compound & space group & system & theory & remark & classical barrier for hole capture at charge state -1 (configuration-coordinate diagram) [eV] \\
\hline
monoclinic HfO2 & P21/c & Sn on Hf's site, net spin 0 μB at charge 0 and 1 μB at charge -1 & r2SCAN & one charge is never the lowest (negative U); the host also self-traps holes; such barriers missed their lab check, and real ones can be far lower & 1.76 \\